Within r2SCAN with spin–orbit coupling, ZrPdSn (F-43m, No. 216) (remark: The undoped crystal's own electrons and holes change the coefficient by 10 μV/K or more up to 10¹⁹ per cm³ at 600 K and up to 10²⁰ at 900 K, and the second set's often at heavier doping and lower temperature too. Those values, of which some even have their sign reversed, hang on the gap, and on giving electrons and holes the same relaxation time. HSE06 gives these bands a gap of 0.63 eV) is found to have a Seebeck coefficient at zero doping and 300 K with 1/τ(E) ∝ DOS(E) of -312 uV/K, a Seebeck coefficient at zero doping and 600 K with 1/τ(E) ∝ DOS(E) of -199 uV/K and a Seebeck coefficient at zero doping and 900 K with 1/τ(E) ∝ DOS(E) of -150 uV/K.
Within r2SCAN, K3B3O4(OH)4·2H2O (Cmc21, No. 36) (remark: signs depend on the cell's orientation) is found to have a piezoelectric stress coefficient e15 of -0.18 C m⁻², a piezoelectric stress coefficient e24 of -0.13 C m⁻², a piezoelectric stress coefficient e31 of -0.13 C m⁻², a piezoelectric stress coefficient e32 of -0.10 C m⁻² and a piezoelectric stress coefficient e33 of 0.23 C m⁻².